Computed values

- gaseous NiH(acac), name: (acetylacetonato)hydridonickel: ωB97M-V without VV10//ωB97X-D3(BJ) (remark: not checked against measurements) mean static electronic polarizability 14.8 Å³